- bare C54-TiSi2(001), reaction HfCl4 → HfCl3* + Cl* at a full inhibitor layer of ethanol (bound by EtOH → C2H5O* + H*; 5.1 per nm²), 1.57 nm² cell, gas at 10 Pa: transition-state theory on optB88-vdW//r²SCAN+rVV10 (remark: not checked against measurements; from a constrained structure, not a true saddle; the inhibitors move aside, over an unknown barrier; the slab has a lower form; the top may be a constrained point on the way into the layer; with estimated vibrations) base-10 logarithm of the unimolecular rate constant from the adsorbed state in s⁻¹ at 250 °C 5.4
- amorphous SiO2 with 4.1 OH per nm², reaction O-H* + AlMe2(OiPr) → O-AlMe(OiPr)* + CH4 (AlMe2(OiPr) = isopropoxodimethylaluminium) at a full inhibitor layer of (dimethylamino)trimethylsilane (bound by SiMe3(NMe2) + H* → SiC3H9* + C2H7N; 2.8 per nm²), 1.45 nm² cell, gas at 10 Pa: transition-state theory on ωB97M-V//r²SCAN+rVV10 (remark: not checked against measurements; one patch of a glass that a learned potential made; the slab has a lower form; with estimated vibrations) base-10 logarithm of the unimolecular rate constant from the adsorbed state in s⁻¹ at 250 °C 1.4
- clean W(110) surface, reaction [I]* + HfCp(NMe2)3 → NMe2* + [I]Hf(C5H5)(NMe2)2 (HfCp(NMe2)3 = (cyclopentadienyl)tris(dimethylamido)hafnium) at a full inhibitor layer of iodoethane (bound by EtI → C2H4* + I* + ½ H2; 2.7 per nm²), 1.48 nm² cell, gas at 10 Pa: transition-state theory on optB88-vdW//r²SCAN+rVV10 (remark: not checked against measurements; with estimated vibrations) base-10 logarithm of the unimolecular rate constant from the adsorbed state in s⁻¹ at 250 °C -8.4
- amorphous Si3N4 with 4.3 NH2 and 4.3 NH per nm², reaction [C2F3O2]* + Ru(tmm)(CO)3 → [C2F3O2]Ru(tmm)(CO)2* + CO (Ru(tmm)(CO)3 = tricarbonyl(trimethylenemethane)ruthenium) at a full inhibitor layer of CF3COOH (bound by CF3COOH + NH2* → C2O2F3* + NH3; 3.4 per nm²), less one molecule per cell,, 1.16 nm² cell, gas at 10 Pa: transition-state theory on ωB97M-V//r²SCAN+rVV10 (remark: not checked against measurements; an unconfirmed saddle; its edge-sharing tetrahedra may be unusually reactive; one patch of a glass that a learned potential made; the slab has a lower form; with estimated vibrations) base-10 logarithm of the unimolecular rate constant from the adsorbed state in s⁻¹ at 250 °C -3.0